Simulation summary

When trigonal ordered CdS0.5Se0.5(11-20) surface [P3m1, trigonal] (slab thickness = 6.4 Å) is calculated with PET-OMAD-S (machine-learned potential), the E_surf is 0.35 J/m^2.